{"compound": "adatom of vanadium on free-standing monolayer 2H-WS2", "method": "HSE06", "remark": "such sites, shapes and spins missed their lab check", "net spin magnetic moment (q = +2) [Bohr magnetons]": 3, "V–S bond length to the nearest neighbor (q = +2) [angstrom]": 2.41, "out-of-plane height of V above the monolayer's outer atomic plane in the +2 charge state [angstrom]": 1.54, "Bader (QTAIM) charge of the V atom, q = +2 [e]": 1.35, "net spin magnetic moment (q = +1) [Bohr magnetons]": 4, "V–S bond length to the nearest neighbor (q = +1) [angstrom]": 2.42}
{"compound": "reaction Ir(C2H4)2(acac)* + O* → Ir(CH3C(O)CC(CH3)O)(C2H4)2* + OH* on Ir(111) precovered with 7.4 O per nm²", "system": "1.61 nm² cell, acac: acetylacetonate", "method": "RPBE//rev-vdW-DF2", "ETS − EIS, with the reactants adsorbed separately as the initial state [eV]": 1.45}
{"compound": "AlGaS2Se monolayer (α-In2Se3 type, S-Al-Se-Ga-S bottom to top)", "system": "polar form = fourfold metal below, reversed form = fourfold metal above, evaluated at the polar form's lattice", "method": "LDA", "remark": "not checked against measurements", "valence band edge referenced to the upper vacuum level [eV]": -5.087, "EC − E_vac,top [eV]": -3.857}
{"compound": "intermediate formed during Ge–Si scission of GeH2(SiH3)-SiH3 (SiGe model cluster) by OH⁻ in water", "system": "2 further explicit waters, etchant at 1 mol/L, direct path with no adduct; at this point: with the bond broken and a new group on the center", "method": "ωB97M-V/SMD//B3LYP-D4", "IAO-derived charge of the germanium center [e]": 0.64, "partial charge on the leaving silicon from intrinsic atomic orbital analysis [e]": -0.29, "Wiberg index of the Ge–O bond just formed": 0.73}
{"compound": "CH3OH* → CH3O* + H* on Ru(0001) precovered with 11.8 O/nm²", "system": "surface cell area 1.02 nm²", "method": "harmonic transition-state theory on optB88-vdW//rev-vdW-DF2", "remark": "the same calculation in rev-vdW-DF2 missed its lab check on clean surfaces' barriers", "200 °C forward rate constant, log10(k/s⁻¹)": 0.6, "300 °C forward rate constant, log10(k/s⁻¹)": 2.7, "400 °C forward rate constant, log10(k/s⁻¹)": 4.2, "log10 of the reverse rate constant in s⁻¹ at 300 °C, per site at unit coverages": 6.3, "log₁₀ of the reaction probability per gas-surface collision at 300 °C, without blocking by the layer": -7.3}
{"compound": "NiTa2Se7", "space_group": "C2/m, #12", "system": "r²SCAN geometry, b < a < c setting", "method": "PBEsol + Boltzmann transport with a constant relaxation time", "remark": "the same calculation in r2SCAN missed its lab check on Hall coefficients for a constant mean free path; without dispersion, so weakly bound layers or chains may lie too far apart; so anisotropic that a polycrystal's value can lie far from the mean", "orientationally averaged weak-field ordinary Hall coefficient at 295 K [×10⁻¹⁰ m³/C]": 29.4}
{"compound": "MoO2(CH3)I(a) → MoO2I(a) + CH3(a) on the molybdenum (111) surface", "method": "optB88-vdW//rev-vdW-DF2", "remark": "the same calculation in rev-vdW-DF2 missed its lab check; the top lies below the separated reactants or products", "forward activation barrier from the adsorbed reactant [eV]": -0.04}
{"compound": "the product complex of the gas-phase ligand exchange Ta(N(CH3)2)5 + Si2H6 → TaH(N(CH3)2)4 + CH3N(CH3)SiH2SiH3", "system": "singlet", "method": "PBE0-D3(BJ)//ωB97X-D3(BJ)", "remark": "not checked against measurements", "enthalpy minus the summed enthalpies of the isolated reactants, all at 298 K [kJ mol⁻¹]": -1.7}
{"compound": "amorphous SiO2 with 4.1 OH/nm²", "system": "band of the O-H stretch of hydrogen-bonded OH bonded to Si (the lower in wavenumber of 2 such; one mode per cell) at the reacting site before the step O-H* + SiMe3(OEt) → O-SiMe2(OEt)* + CH4, cell area 1.5 nm²", "method": "PBEsol", "remark": "one small patch, and a learned potential made the glass", "mean bond length ⟨r⟩ of the stretching bonds [angstrom]": 1.000}
{"compound": "amorphous SiOCN network in which 11% of the atoms are hydrogen (simulation cell Si40O40N18C10H14)", "system": "reaction Si-C + HCl → Si-Cl + H-C of one molecule with one Si-C bond, representative Si–C bond (1.88 Å) at an Si with 2 O, 1 N and 1 C neighbours, the leaving C having 4 Si neighbours at 105°, 111° and 122° to it", "method": "r2SCAN+rVV10", "remark": "this method missed its lab check on reaction energies; the glass is a bond-switching model", "reaction energy ΔE referenced to the isolated molecule and the bare glass, negative if favorable [eV]": 0.50}
{"compound": "product complex of the gas-phase ligand exchange Sc(N(CH3)2)3 + SiH2Cl2 → Sc(N(CH3)2)2Cl + SiH2ClN(CH3)2", "system": "2S+1 = 1", "method": "PBE0-D3(BJ)//ωB97X-D3(BJ)", "remark": "not checked against measurements", "enthalpy minus the summed enthalpies of the isolated reactants, all at 298 K [kJ mol⁻¹]": -227.0}
{"compound": "polar orthorhombic (Pca21) HfO2 with Be on 3.12% of the cation sites and compensating vacancies on 1.56% of the O sites", "system": "(111) film at -2% biaxial strain, one quasi-random Hf31BeO63 cell, single domain, axis 1 the long one and 3 along the polarization as counted from fluorite", "method": "r2SCAN+rVV10", "remark": "not checked against measurements", "elastic modulus C44 [GPa]": 97, "elastic modulus C55 [GPa]": 105, "elastic modulus C66 [GPa]": 140}
{"compound": "O vacancy near the Al2O3/In-terminated InP(001) interface", "system": "0.1 Å into the amorphous Al2O3 from interface 1, the upper cation-terminated (001) face of InP against Al2O3, total charge 0, reaction: the O vacancy + H2 → 2 H on its cations", "method": "HISS + transition-state theory with a kT/h prefactor", "remark": "one path at one site in one model; not checked against measurements", "log10(kf/s⁻¹) with zero-point energy correction at 125 °C": 1.1, "log10(kf/s⁻¹) with zero-point energy correction at 400 °C": 6.2}
{"compound": "amorphous In-Zn-O with In:Zn = 1:5", "system": "15 O atoms (those within 4 Å of the defect) at an O vacancy holding one H (charge +1; as H on metal; the missing O was bonded to 1 In and 3 Zn; nearest metals Zn at 2.1 Å, Zn at 2.2 Å, Zn at 2.4 Å, In at 2.4 Å and Zn at 3.1 Å)", "method": "r2SCAN", "remark": "not checked against measurements; a learned potential made the glass; without the cell's charged background, about 0.2 eV higher per unit of positive charge", "mean O 1s binding energy shift in the initial-state approximation, relative to the same atoms without the defect [eV]": 0.19}
{"compound": "a-Al2O3/a-InGa3Zn2O8 stack", "system": "O atom (bonded to 1 O at 1.47 Å, 1 Al at 1.86 Å and 1 Ga at 1.97 Å; bonded to the added O; 0.8 Å into the amorphous InGa3Zn2O8 from the interface) at interstitial O (charge 0; 0.9 Å into the amorphous InGa3Zn2O8 from the interface) in a stack", "method": "HSE06 ΔSCF", "remark": "atoms' shifts narrowly missed their lab check; one small model of the interface", "O 1s CLS vs. mean BE inside defect-free a-InGa3Zn2O8 [eV]": 1.99}
{"compound": "silicon", "system": "C_i–Au_Si complex, M_tot = 2 μ_B at q = +1, M_tot = 1 μ_B at q = 0", "method": "HSE06", "remark": "the same atoms are lower as another defect; the spin is unsure", "ΔQ (+1/0) [amu^½ Å]": 1.48, "largest atomic displacement between the +1 and 0 charge states [angstrom]": 0.09}